DFT results

Task: estimate the r2SCAN+rVV10 result for MgZrO3 (R-3, rhombohedral).
Answer: formation energy -3.43 eV/atom

Task: estimate the r2SCAN result for Ca5Ge2N6 (110) (C2/c, monoclinic).
Answer: surface energy 1.05 J/m2